First-principles data

formula	symmetry	system	functional	remark	energy of formation [eV/atom]	measured
Co$_4$NbTi	R$\bar{3}$m	-	WC	doubtful: it includes the strain energy of another functional's geometry	-0.28	-
cubic PbRbBr$_3$	Pm$\bar{3}$m	-	SevenNet-l3i5 (machine-learned potential)	-	-1.34	-
Ni$_3$Pt$_3$As$_2$	P$\bar{4}$m2	-	PET-OMat-S (machine-learned potential)	-	-0.05	-
FeMnO$_3$	R3c	-	PBEsol	-	-1.45	-
fluorite MgF$_2$	-	-	PET-MAD-S 1.6+D3(BJ) (machine-learned potential)	-	-3.73	MgF2 (P42/mnm): formation enthalpy = -1124.2 kJ/mol (298 K)
ordered Hf$_{0.5}$Zr$_{0.5}$N	P$\bar{3}$m1	-	r²SCAN	-	-1.66	-
ZrSi5N8	I-4	-	PET-OMAD-S (machine-learned potential)	-	-1.12	-
BSb	P63mc	-	PBEsol	-	0.35	-
BaPbGe2O6	P4/mmm	-	PBE	-	-1.61	-
ordered Co$_2$Ge$_{0.5}$Si$_{0.5}$	P$\bar{6}$m2	-	PET-OMat-S (machine-learned potential)	-	-0.22	-
NdLaH$_6$	R$\bar{3}$m	-	PBE	-	-0.58	-
Hf2TaC3	C2/m	C2/m order with 44% unlike pairs	PBEsol	-	-0.93	-
CaSnO3	Amm2	-	PBE+D3(BJ)	doubtful: it includes the strain energy of another functional's geometry	-2.19	-
Cd4SnS3Te2	I4mm	-	r²SCAN	-	-0.50	-
In2Al4N3Sb3	P3m1	-	rVV10	-	-0.27	-
BiCa$_6$SiN$_2$	Fm$\bar{3}$m	-	MACE-MPA-0 (machine-learned potential)	-	-0.84	-
SnZrSr$_2$O$_6$	P4/mmm	-	PBE	doubtful: it includes the strain energy of another functional's geometry	-2.66	-
Ge2BiSbS5	R3m	-	rev-vdW-DF2	-	-0.35	-
Mo2Al	Fm-3m	-	PET-OMat-S (machine-learned potential)	-	0.84	-
Nb$_2$CaO$_6$	R3	-	r²SCAN	doubtful: it includes the strain energy of another functional's geometry	-3.04	Nb2CaO6 (Pbcn): formation enthalpy = -2675.2 kJ/mol (298 K)
GaInBi$_2$O$_6$	R3	-	PBEsol	-	-1.43	-
TiLaO$_2$Se	P4/mmm	-	PBE	-	-2.31	-
ordered Sn$_{0.25}$Ge$_{0.125}$Si$_{0.625}$	Cmm2	-	r²SCAN	doubtful: it includes the strain energy of another functional's geometry	0.12	-
ordered Sn$_{0.5}$Ge$_{0.5}$O	Cmc2$_1$	-	LDA	doubtful: it includes the strain energy of another functional's geometry	-1.30	-
AuIr	Pm$\bar{3}$m	-	BLYP	doubtful: it includes the strain energy of another functional's geometry	0.70	-
Janus SnSSe	P3m1	-	PET-MAD-S 1.6+D3(BJ) (machine-learned potential)	-	-0.51	-
GaSe	-	two-dimensional structure	PBE	-	-0.59	-
antiperovskite Ca3SnO	Pm-3m	-	PBEsol	-	-1.69	-
SnZnPAs	I2$_1$2$_1$2$_1$	-	PBEsol	doubtful: it includes the strain energy of another functional's geometry	-0.11	-
Ti$_2$HfBa$_3$O$_9$	Amm2	-	r²SCAN	-	-3.55	-
BiCu$_2$SbTe$_4$	P2$_1$/m	-	AM05	doubtful: it includes the strain energy of another functional's geometry	-0.05	-
AlCo	Cm	-	rev-vdW-DF2	-	-0.39	AlCo (CsCl type, Pm-3m): formation enthalpy = -26.4 kcal/mol, or -0.572 eV/atom